Simulation summary

B2GP-PLYP-D3(BJ)//ωB97X-D3(BJ) predicts that dissociative electron ionisation of an isolated HfHF molecule giving neutral HfF, H⁺ and 2 outgoing electrons (remark: not checked against measurements) has a thermochemical threshold energy at 0 K of 16.12 eV. transition-state theory on r2SCAN+rVV10 gives the reaction Si-F + HBr → Si-Br + HF of one molecule with one Si-F bond in amorphous silicon oxyfluoride (SiOF) whose F atomic fraction is 7% (represented by Si$_{36}$F$_{8}$O$_{68}$) (at one 1.58 Å bond picked as typical, with the attacked Si bonded to F at 1.58, O at 1.60, O at 1.60 and O at 1.63 Å, and the leaving F to 1 Si) (remark: not checked against measurements; the glass is a bond-switching model; no tunnelling or back reaction) a log10 of the prefactor in s⁻¹ (including the zero-point term, 25 °C) of 12.5, a log10 of the rate constant in s⁻¹ (once the molecule is beside the bond, 400 °C) of -1.2, a log10 of the rate per bond in s⁻¹ (in equilibrium with the gas at 1 bar, 400 °C) of -7.1, a log10 of the prefactor in s⁻¹ (including the zero-point term, 400 °C) of 12.0, a log10 of the rate constant in s⁻¹ (once the molecule is beside the bond, 900 °C) of 4.3 and a log10 of the rate per bond in s⁻¹ (in equilibrium with the gas at 1 bar, 900 °C) of -1.7. r2SCAN on r2SCAN+rVV10 geometries gives a surface Ir atom (bonded to 9 Ir, and to Cl of the adsorbate; 1.2 Å below the adsorbate-free surface's top heavy atom) beside intact adsorbed Cl2 on Ir(111) slab with a p(2×2) array of O adatoms in threefold fcc positions (¼ monolayer) (coverage 0.98 per nm²) (remark: at best metastable, as a reacted form is lower) a Bader charge of Ir (ground state) of 0.08 e and a Bader charge of Ir (with the core hole, counting its charge) of -0.09 e. r2SCAN+rVV10 gives AlMe3 adsorbed on hydroxylated β-Ga2O3(010), with 5.8 terminal OH and 5.8 bridging OH per nm² (coverage 0.73 per nm², intact) (remark: at best metastable, as a reacted form is lower in r2SCAN+rVV10) a shortest bond from adsorbate Al to surface O of 1.91 Å and a largest change in Al-C bond length on adsorption of 0.054 Å. HSE06 ΔSCF gives an O atom (bonded to 2 Si at 1.60 to 1.64 Å with an angle of 129°; 0.8 Å into the amorphous SiO2 from the interface at the Si face (0001) of 4H-SiC) in a stack of SiO$_{2}$ on the {0001} faces of 4H-SiC (structural model 2) (remark: atoms' shifts narrowly missed their lab check; one small model of the interface) a core-level O 1s binding-energy shift (relative to the mean line inside the amorphous SiO2) of -0.82 eV. r2SCAN+rVV10 gives the reaction Mo(cht)(CO)3 → Mo(cht)(CO)2* + CO* (Mo(cht)(CO)3 = tricarbonyl(cycloheptatriene)molybdenum) at a full inhibitor layer of 3-hexyne (bound by hexyne → C6H9* + ½ H2; 3.3 per nm²), less one molecule per cell, on clean Mo(110) surface (1.54 nm² cell) (remark: not checked against measurements; a spectator ligand has slipped on or left its metal; from a constrained structure, not a true saddle) a transition-state energy (relative to the separated reactants) of -2.48 eV and a shift of the transition-state energy by the inhibitor (inhibited less uninhibited surface, each at its best site) of 3.12 eV. r2SCAN+rVV10//PBE0-D3(BJ) gives the gas-phase reaction AlHI2 → AlI + HI (remark: the same calculation in ωB97M-V missed its lab check on main-group barriers) an activation enthalpy at 298 K (one step) of 222.3 kJ/mol. a collision-limit estimate on PBE0-D3(BJ) gives the gas-phase reaction MoF5(NCO) → MoF5 + NCO (remark: not checked against measurements) a log10 of an upper bound on the high-pressure rate constant in s⁻¹ (200 °C) of -6.7, a log10 of an upper bound on the high-pressure rate constant in s⁻¹ (300 °C) of -2.1 and a log10 of an upper bound on the high-pressure rate constant in s⁻¹ (400 °C) of 1.1. HSE06 on r2SCAN geometries gives a Zn atom (bonded to 5 O; to 4 O without the defect; 3.58 Å from the defect) at an O vacancy holding two H (charge +2; as one H on metal and a hydroxyl; the missing O was bonded to 1 Ga and 3 Zn; nearest metals Ga at 1.7 Å, Zn at 2.1 Å, Zn at 2.2 Å, Zn at 2.7 Å and Ga at 3.0 Å) in amorphous In-Ga-Zn-O (In:Ga:Zn = 1:3:2) (remark: such values missed their lab check; a learned potential made the glass; includes a lasting rearrangement of the glass) a quadrupole coupling C_Q of ⁶⁷Zn of 23.8 MHz. r2SCAN+rVV10 on rescaled rev-vdW-DF2 geometries predicts that one Ru solute atom at a substitutional site 3.4 Å under the FM Ni(100) surface (remark: the same calculation in rev-vdW-DF2 missed its lab check on pure metals) has a substitution energy (Ru taken from solid Ru, Ni returned to ferromagnetic solid Ni) of 0.51 eV and a segregation energy (from the like site 5.2 Å deep, negative if this site is favored) of 0.09 eV. r2SCAN+rVV10 gives Gd,Ge-codoped m-HfO$_{2}$ (P21/c), 12.5% Gd and 6.25% Ge per cation site, compensating V_O on 3.12% of O sites (stress-free, one quasi-random Hf26Gd4Ge2O62 cell) (remark: a more distorted form of the stress-free monoclinic phase is lower) a mean Bader charge of Gd of 2.20 e, a mean Bader charge of Hf of 2.71 e, a mean Bader charge of Ge of 2.55 e and a mean Bader charge of O of -1.36 e. HISS gives the point defect Y$_{\mathrm{i}}$ in Si (net spin 2 μB at charge +1 and 3 μB at charge 0) (remark: the spin is unsure) a mass-weighted displacement ΔQ between the charge states (+1/0) of 0.77 amu^½ Å and a largest displacement of an atom between the charge states (+1/0) of 0.04 Å.